When Al1 Ga1 N1 P1 (space group P3m1) (-2% (0001) biaxial strain) is calculated with DFT-PBE, the strain energy is 8.658 meV/atom and the average in-plane stress (σ_xx + σ_yy)/2 (tensile > 0) is -4.328 GPa.

When beta-gallia (+1.5% (001) biaxial strain) is calculated with MACE-MPA-0+D3(BJ) (machine-learned potential), the strain energy is 4.807 meV/atom and the average in-plane stress (σ_xx + σ_yy)/2 (tensile > 0) is 4.704 GPa.

When chalcopyrite copper indium selenide (under uniaxial strain of +1.5% in the [110] direction) is calculated with DFT-PBE, the strain energy is 0.943 meV/atom and the uniaxial stress σ (positive in tension) is 0.878 GPa.

We ran DFT-PBEsol on ScBi2AlO6 (scandium bismuth aluminum oxide) (space group R3) (+3% (0001) biaxial strain) and found that its strain energy is 21.51 meV/atom and its average in-plane stress (σ_xx + σ_yy)/2 (tensile > 0) is 9.283 GPa.

We ran DFT (r2SCAN) on I3 In4 Sb3 (space group P2/m) (-0.75% (001) biaxial strain) (remark: doubtful: it includes the strain energy of another functional's geometry) and found that its strain energy is 3.886 meV/atom.

We ran DFT-PBEsol on Y2Sc3N5 (yttrium scandium nitride) (space group C2/m) (-0.75% (001) biaxial strain) and found that its strain energy is 2.014 meV/atom and its average in-plane stress (σ_xx + σ_yy)/2 (tensile > 0) is -3.301 GPa.

We ran CHGNet 0.3.0+D3(BJ) (machine-learned potential) on 1T-hafnium(IV) selenide (-1.5% (0001) biaxial strain) and found that its strain energy is 2.188 meV/atom and its average in-plane stress (σ_xx + σ_yy)/2 (tensile > 0) is -0.946 GPa.

When MgZnO2 (space group Cmmm) (+0.8% biaxial strain in the (001) plane) is calculated with DFT-PBE, the strain energy is 0.683 meV/atom and the average in-plane stress (σ_xx + σ_yy)/2 (tensile > 0) is 1.105 GPa.

We ran Tersoff (force field) on wurtzite SiGe (space group P63mc) (+2.4% biaxial strain in the (10-10) plane) and found that its strain energy is 13.69 meV/atom and its average in-plane stress (σ_xx + σ_yy)/2 (tensile > 0) is 4.140 GPa.

When As1 Cl1 Ga2 (space group Pmn21) (-1% (001) biaxial strain) is calculated with PET-MAD-S 1.6 (machine-learned potential), the strain energy is 0.814 meV/atom and the average in-plane stress (σ_xx + σ_yy)/2 (tensile > 0) is -0.489 GPa.

When TiMo2SnS8 (titanium molybdenum tin sulfide) (space group C2/m) (under uniaxial strain of +2.25% in the [100] direction) is calculated with MACE-MPA-0 (machine-learned potential), the strain energy is 2.298 meV/atom and the uniaxial stress σ (positive in tension) is 1.600 GPa.

When FeCo2NiB4 (iron cobalt nickel boride) (space group Pm) (-3% (100) biaxial strain) is calculated with MACE-MPA-0 (machine-learned potential), the strain energy is 20.94 meV/atom and the average in-plane stress (σ_xx + σ_yy)/2 (tensile > 0) is -14.77 GPa.

When HfZr3O8 (hafnium zirconium oxide) (space group Amm2) (under uniaxial strain of +2.25% in the [010] direction) is calculated with CHGNet 0.3.0+D3(BJ) (machine-learned potential), the strain energy is 2.948 meV/atom and the uniaxial stress σ (positive in tension) is 3.917 GPa.

When a sheet of tungsten(IV) sulfide (WS2) (+0.5% in-plane uniaxial strain perpendicular to the shortest lattice vector) is calculated with MACE-MPA-0+D3(BJ) (machine-learned potential), the strain energy is 0.342 meV/atom and the uniaxial stress as force per unit width (positive for tension) is 0.756 N/m.

We ran DFT-PBE on YInSc5N7 (yttrium indium scandium nitride) (space group Cm) (-1% (001) biaxial strain) and found that its strain energy is 2.963 meV/atom and its average in-plane stress (σ_xx + σ_yy)/2 (tensile > 0) is -3.952 GPa.

We ran MACE-MPA-0 (machine-learned potential) on cadmium metastannate (CdSnO3) (space group C2/m) (-1.6% (100) biaxial strain) and found that its strain energy is 3.144 meV/atom and its average in-plane stress (σ_xx + σ_yy)/2 (tensile > 0) is -2.309 GPa.

We ran PET-OMat-S (machine-learned potential) on CuZrWO6 (space group P42nm) (+1% biaxial strain in the (110) plane) and found that its strain energy is 1.530 meV/atom and its average in-plane stress (σ_xx + σ_yy)/2 (tensile > 0) is 1.766 GPa.

We ran PET-OMAD-S (machine-learned potential) on Sn3Si (space group P-4m2) (+0.8% uniaxial strain along [110]) and found that its strain energy is 0.246 meV/atom and its uniaxial stress σ (positive in tension) is 0.318 GPa.

We ran PET-MAD-S 1.6+D3(BJ) (machine-learned potential) on Ge1 S5 Se3 Sn3 (space group Pm) (+1.6% (001) biaxial strain) and found that its strain energy is 5.552 meV/atom and its average in-plane stress (σ_xx + σ_yy)/2 (tensile > 0) is 2.342 GPa.

When β-quartz silicon(IV) oxide (+0.5% (0001) biaxial strain) is calculated with DFT-PBEsol, the strain energy is 0.284 meV/atom and the average in-plane stress (σ_xx + σ_yy)/2 (tensile > 0) is 0.707 GPa.

When Co2Au3In3 intermetallic (space group P3m1) (under uniaxial strain of -3% in the [0001] direction) is calculated with rVV10 (remark: doubtful), the strain energy is 1.672 meV/atom.

We ran MACE-MPA-0 (machine-learned potential) on BST 50/50 (BaSrTi2O6) (space group Fm-3m) (+1.5% (001) biaxial strain, out-of-plane dimension fixed) and found that its strain energy is 6.953 meV/atom and its average in-plane stress (σ_xx + σ_yy)/2 (tensile > 0) is 5.611 GPa.

We ran MACE-MPA-0 (machine-learned potential) on Pb2SeTe (space group P4mm) (+1% uniaxial strain along [001]) and found that its strain energy is 0.573 meV/atom and its uniaxial stress σ (positive in tension) is 0.538 GPa.

We ran DFT-PBEsol on B2 Ga2 In1 P5 (space group I-4m2) (+1% (001) biaxial strain) and found that its strain energy is 1.707 meV/atom and its average in-plane stress (σ_xx + σ_yy)/2 (tensile > 0) is 1.663 GPa.